Simulation summary

We ran DFT-r2SCAN on orthorhombic La3NiZn2 in Pnma and found that its principal EFG component V_zz at the Ni site is 5.23 ×10²¹ V/m², its η_Q(Ni) is 0.98, its Ni quadrupolar coupling constant C_Q (absolute value) is 20.5 MHz and its highest pure quadrupole resonance frequency of nickel is 11.8 MHz.